Calculated properties

We ran PBEsol on the (010) AgCu5 surface (Cmmm, orthorhombic) (16.4-Å-thick slab) and found that its E_vac − EF is 4.6 eV.